DFT results

Cd5 Ga5 N8 Zr16 (R3m) (species: H2O) was studied in DFT-r2SCAN, where its −ΔE_rxn for H2O uptake equals 4.13 eV per molecule and its H2O mass uptake (step 1) equals 1.2 %.